Computed values

magnesium-doped c-GaN with a doping level of 10^20.3 cm⁻³, grown in 10^−1 bar of hydrogen at 1200 °C (anion share 1) and post-annealed at 900 °C
functional: VASP (PBEsol)
remark: hydrogen from H2 or its compound with the anion, whichever gives it the lower chemical potential
acceptor energy level: 0.127 eV